First-principles data

1. Eu3Pt13B2 (space group P6/mmm): r2SCAN+rVV10 rigidity modulus 72 GPa, Young's modulus E 191 GPa
2. Nb3AsTe3 (space group P63/m): GGA-PBEsol rigidity modulus 52 GPa, Young's modulus E 127 GPa
3. Ag3GeS4 (space group I-42m): r2SCAN+rVV10 rigidity modulus 12 GPa, Young's modulus E 35 GPa
4. AlTeI (space group Pnma): r2SCAN+rVV10 rigidity modulus 11 GPa, Young's modulus E 28 GPa
5. double perovskite Sr2CaTeO6: r2SCAN+rVV10 rigidity modulus 66 GPa, Young's modulus E 168 GPa
6. Y2Si3O3N4 (space group P-421m): GGA-PBEsol rigidity modulus 96 GPa, Young's modulus E 241 GPa
7. Sc3NiGe2 (space group Pnma): r²SCAN rigidity modulus 54 GPa, Young's modulus E 137 GPa
8. Hf2Al (space group I4/mcm): r²SCAN rigidity modulus 61 GPa, Young's modulus E 156 GPa
9. Al7SbSi16O42(O2)3 (space group P1): r2SCAN+rVV10 rigidity modulus 40 GPa, Young's modulus E 97 GPa
10. Tl2CO3 (thallium carbonate) (space group C2/m): r2SCAN+rVV10 rigidity modulus 10 GPa, Young's modulus E 26 GPa
11. NaYTe4 (space group P4/nbm): r²SCAN rigidity modulus 18 GPa, Young's modulus E 45 GPa
12. La4Ru (space group I41/amd): GGA-PBEsol rigidity modulus 16 GPa, Young's modulus E 43 GPa